First-principles data

compound; case; functional; maximum local spin moment [Bohr magnetons]
Rb2NaMnF6; thin film exposing the (100) face, approx. thickness 12 Å, Cl instead of the outermost F; HSE12; 3.648